Simulation summary

formula	space group	system	method	remark	result
rhombohedral Sc2CoVO6	R3, No. 146	-	r2SCAN	-	highest spin magnetic moment among all atomic sites 2.541 μB
trigonal InNiGaF6	P312, No. 149	-	AM05	-	highest spin magnetic moment among all atomic sites 1.639 μB
Mn2CoInN	P4/mmm	-1% biaxial strain in the (001) plane	HSE06	-	highest spin magnetic moment among all atomic sites 3.366 μB
rhombohedral AgNi2IO6	R3, No. 146	(0001) plane strained biaxially by +2%	HISS	not the ground state	highest spin magnetic moment among all atomic sites 1.805 μB; elastic strain energy 8.014 meV/atom; mean in-plane stress σ∥ (positive = tensile) 5.507 GPa
monoclinic Na2ScCrO4	P2/m, No. 10	-	SCAN+rVV10	-	highest spin magnetic moment among all atomic sites 2.824 μB
cubic ReNi7	Fm-3m, No. 225	-	PBEsol	doubtful	highest spin magnetic moment among all atomic sites 0.649 μB
rhombohedral Y2CoCrO6	R-3, No. 148	-	HSE06	-	highest spin magnetic moment among all atomic sites 2.518 μB
monoclinic MoPO5	C2/c, No. 15	under 8 GPa	r2SCAN	-	highest spin magnetic moment among all atomic sites 0.940 μB